Simulation summary

Mg and Sn co-doped wurtzite GaN (4.17% and 4.17% of cation sites, respectively) (zero external stress, random alloy modelled by one Ga44Mg2Sn2N48 SQS) was studied in HSE06 (remark: the same calculation in r2SCAN+rVV10 missed its lab check), where its high-frequency relative permittivity ε∞ perpendicular to c equals 5.12 and its out-of-plane optical dielectric constant (parallel to c) equals 5.26.

Within PBEsol, wurtzite GaN with 16.7% Sc on the cation sublattice, the Sc atoms occupying only every other basal plane (Ga40Sc8N48 supercell, cell shape and volume relaxed to zero stress) (remark: the same calculation in r2SCAN+rVV10 missed its lab check) is found to have a high-frequency relative permittivity ε∞ perpendicular to c of 6.10 and an out-of-plane optical dielectric constant (parallel to c) of 6.22.

wurtzite-type ZnO with cadmium substituted on 25% of the cation sites ((0001) layer biaxially strained by -1%, one Zn36Cd12O48 quasirandom cell, no configurational averaging) was studied in LDA (remark: the same calculation in r2SCAN+rVV10 missed its lab check; the gap is narrow, which makes responses unsure), where its high-frequency relative permittivity ε∞ perpendicular to c equals 6.59 and its out-of-plane optical dielectric constant (parallel to c) equals 6.41.

wurtzite AlN with Zn on 12.5% of the cation sites and Mo on 4.17% of the cation sites (stress-free, one quasi-random Al40Zn6Mo2N48 cell) was studied in PBEsol (remark: the same calculation in r2SCAN+rVV10 missed its lab check; the gap is narrow, which makes responses unsure), where its high-frequency relative permittivity ε∞ perpendicular to c equals 5.53 and its out-of-plane optical dielectric constant (parallel to c) equals 6.13.